{"formula": "ScBi2FeO6", "sg": "R3, no. 146", "case": "+2.25% biaxial strain parallel to (0001), zero out-of-plane strain", "xc": "HSE06", "remark": "not the ground state", "maximum spin magnetic moment on a single atom [Bohr magnetons]": 3.993}